Computed values

An isolated sheet of β-gallium(II) sulfide in P63/mmc (4L) was studied in revPBE+D3(BJ), where its EA equals 3.8 eV. cubic aluminum arsenide(110) surface (10.1-Å-thick slab) was studied in HSE06@PBE, where its calculated band gap equals 1.4 eV. When bulk AlAs (F-43m) is measured, the band gap is 2.16 eV (approximate).